Simulation summary

* α-cristobalite SiO2(101) with 4.9 single silanols per nm², gain peak (mostly the antisymmetric C-H stretch of CH3 bonded to Si) in the infrared difference spectrum (after less before, reacting groups only, field normal to the surface, 20 cm-1 line width) of the step O-H* + SiMe3(NMe2) → O-SiMe3* + HNMe2, 1.6 nm² cell: r2SCAN+rVV10 (remark: not checked against measurements; the product may have lower forms) increase in IIR per cell, reported as one line of the same peak amplitude 16 km/mol